Crystal	System	Functional	Remark	Work function Φ of the uncoated substrate [eV]
clean Cu(110) single-crystal surface	ordered monolayer of the thiol C10H5F17S (R-SH → RS* + ½ H2, R = 1H,1H,2H,2H-perfluorodecyl), surface density 3.19 molecules per nm², 2 in each cell	BEEF-vdW on rev-vdW-DF2 geometries	not checked against measurements	4.66
clean Nb(110) single-crystal surface	ordered monolayer of the carboxylic acid C13H26O2 (R-COOH → RCOO* + ½ H2, R = dodecyl), surface density 3.72 molecules per nm², 2 in each cell	BEEF-vdW on rev-vdW-DF2 geometries	not checked against measurements	4.67
bare Ti(0001)	ordered monolayer of the thiol C10H5F17S (R-SH → RS* + ½ H2, R = 1H,1H,2H,2H-perfluorodecyl), 3.37 molecules per nm², 1 per cell	r2SCAN+rVV10 on rev-vdW-DF2 geometries	not checked against measurements; r2SCAN+rVV10's magnetism here may be an artefact	4.62
bare Ag(111)	ordered monolayer of the carboxylic acid C12H25NO2 (R-COOH → RCOO* + ½ H2, R = 11-aminoundecyl), 4.63 molecules per nm², 1 per cell	optB88-vdW on rev-vdW-DF2 geometries	not checked against measurements; noisy by about 0.05 eV	4.80
clean Al(111) single-crystal surface	ordered monolayer of the alkyne C14H26 (R-C≡CH → RCC* + ½ H2, R = dodecyl), surface density 4.15 molecules per nm², 2 in each cell	rev-vdW-DF2	not checked against measurements	4.23